| compound | symmetry | case | theory | remark | result |
|---|---|---|---|---|---|
| Si(111), with one CH3 on each top Si atom | - | O atom (in CO2; bonded to C) of reacted CO2 (turned into C2H3O2 (with CH3 from the slab, on Si)), coverage 0.87 per nm² | r2SCAN ΔSCF on r2SCAN+rVV10 geometries | other products may be lower; less sure, as electrons probably drifted into a level that the hole pulls down | binding energy E_b of the oxygen 1s level with respect to the vacuum level of the surface without adsorbates (calibrated to one measured line) 535.76 eV |
| SiICH₂CHCH₂(ads) → CH₂CHCH₂(ads) + SiI(ads) on IrSi(011) with Si termination, axes b < a < c | - | - | harmonic transition-state theory on RPBE//rev-vdW-DF2 | - | log10 k_fwd (s⁻¹) at 200 °C 3.5; log10 k_fwd (s⁻¹) at 300 °C 5.3; log10 k_fwd (s⁻¹) at 400 °C 6.6 |
| cubic ScAl₃ | Pm3̄m | chlorine interstitial (Clᵢ), a further low-energy site, Cl surrounded by 3 Al and 1 Sc, offset 1.67 Å from the closest undisplaced Al position | r²SCAN | rough, from a coarse k-mesh | relaxation volume 31.7 Å3 |
| 2H-MoSe₂ | - | ruthenium interstitial (Ruᵢ) | r2SCAN+rVV10 with HSE06 band edges | a lower state may be missing | ZPL energy for hole capture by the -1 charge state 0.82 eV; relaxation energy for hole capture in charge state -1 0.09 eV; mean phonon energy of the q → q + 1 hole-capture transition with q = -1 28 meV; lower-bound estimate of the Huang–Rhys parameter S for hole trapping in charge state -1 3.4; classical nonradiative hole-trapping barrier (defect charge -1 before capture) 1.43 eV; emission linewidth at room temperature for hole capture by the -1 charge state 0.17 eV |